First-principles data

compound	space group	functional	E$_{g}$ (r2SCAN+SOC) [eV]	measured
PbThTe$_{3}$	P2$_{1}$/m	r2SCAN+SOC	0.65	-
Na$_{2}$LiB$_{5}$P$_{2}$O$_{14}$	P2$_{1}$/m	r2SCAN+SOC	6.12	-
CrO3	Pmc21	r2SCAN+SOC	1.88	CrO3 (Ama2): optical gap 2.0 eV (crystalline)
ZnSbBO5	C2/c	r2SCAN+SOC	3.23	-
Cs$_{2}$AgSbCl$_{6}$ double perovskite	Fm$\bar{3}$m	r2SCAN+SOC	1.54	-
NaBCl$_{4}$	I$\bar{4}$2m	r2SCAN+SOC	6.11	-
RbGaO$_{2}$	I$\bar{4}$2d	r2SCAN+SOC	3.81	-
Pb$_{4}$Pt$_{2}$Sb$_{2}$O$_{13}$	Imm2	r2SCAN+SOC	0.39	-
BiAtCl$_{2}$	C2/m	r2SCAN+SOC	1.28	-
C$_{12}$H$_{30}$I$_{4}$N$_{2}$	C2/m	r2SCAN+SOC	2.10	-
AcRh(AsO$_{4}$)$_{2}$	C2/m	r2SCAN+SOC	1.78	-
RaCaMgAs2	Cmc21	r2SCAN+SOC	1.00	-
SrCd$_{2}$Br$_{6}$	C2/m	r2SCAN+SOC	3.18	-
P2TeO7	P-1	r2SCAN+SOC	4.43	-
K3AuO	Pm-3m	r2SCAN+SOC	0.63	-
La$_{3}$NbO$_{7}$	Pnma	r2SCAN+SOC	3.45	La3NbO7 (phase not stated): band gap 3.9 eV (powder)
KCuS	Pnma	r2SCAN+SOC	1.91	-
C$_{8}$H$_{12}$CdN$_{6}$S$_{4}$	P2$_{1}$/c	r2SCAN+SOC	4.09	-
B$_{2}$Cl$_{4}$	Pbca	r2SCAN+SOC	3.16	-
CaAcPH$_{2}$	Cmcm	r2SCAN+SOC	0.99	-
FrNaCdSe$_{2}$	I$\bar{4}$m2	r2SCAN+SOC	1.61	-
Cs$_{3}$BP$_{2}$	C2/c	r2SCAN+SOC	2.12	-
Pb$_{3}$Ga$_{3}$SbSi$_{2}$O$_{14}$	P321	r2SCAN+SOC	3.15	-
SrIn2As2	P2/m	r2SCAN+SOC	0.68	-
CsSrP	P4/nmm	r2SCAN+SOC	1.69	-
CsRhMo$_{2}$O$_{8}$	P$\bar{3}$m1	r2SCAN+SOC	2.06	-
C5H4N4O	P21/c	r2SCAN+SOC	3.29	-
Sr$_{2}$LaSbO$_{6}$	P2$_{1}$/c	r2SCAN+SOC	4.49	-
C$_{5}$H$_{4}$CuN$_{3}$O	Pnma	r2SCAN+SOC	1.05	-
In$_{2}$GeF$_{6}$	P$\bar{3}$m1	r2SCAN+SOC	3.88	-
Sr$_{2}$CeO$_{4}$	Pbam	r2SCAN+SOC	2.44	-
Cs$_{4}$B$_{2}$O$_{5}$	Cm	r2SCAN+SOC	3.07	-